Within GGA-PBEsol, an SnS-type monolayer of Si2SSe (Si and S above, Si and Se below) (uniform polarization reversal at fixed lattice) (remark: not checked against measurements; the gap closes away from the polar form, so it's sensitive to the k-mesh) is found to have a switching energy barrier of 351.08 meV per 4-atom cell.